Simulation summary

Calculations on the Cr-Al compound Cr₄Al₃ [#139] with DFT (r2SCAN) yield a magnetic moment of 0.0 μB per atom. Calculations on the Y-Cd-Tl compound YCdTl [#186] with DFT (r2SCAN) yield a magnetic moment of 0.0 μB per atom.